First-principles data

Within PBEsol, Fe₂Sr₃O₄F₂ (#139) is found to have an aggregate shear-wave velocity VS of 2.796 km s⁻¹ and a θD from the mean sound velocity of 392.1 K.

Within PBEsol, Fe2Pd3Ni3 (Pm) (-1.5% biaxial strain in the (001) plane) is found to have a maximum distance from Fe to its first-shell neighbors of 2.626 angstrom and a perpendicular strain ε⊥ along the (001) normal of 1.149 %.

V6MnCo (Cmmm) (P4/mmm order) was studied in SOGGA, where its density of states within about 0.4 eV of the Fermi energy equals 0.904 states/eV per atom.

Fe₄Pt₃Ni intermetallic (#47) was studied in EAM (force field), where its frequency of the lowest Γ-point optical mode (negative values denote imaginary frequencies) equals 87.82 cm^-1.